DFT results

formula & system & theory & remark & log10 θ$_{eq}$ of the intact molecule at 250 °C, neglecting reactions \\
\hline
clean TiN(100) & tetrakis(dimethylamido)zirconium adsorbed on a full inhibitor layer of aniline (bound by aniline → C6H6N* + ½ H2; 4.5 per nm²), less one molecule per cell,, 1.78 nm² periodic slab, gas held at 10 Pa & transition-state theory on r2SCAN+rVV10 & not checked against measurements; with estimated vibrations & -8.5 \\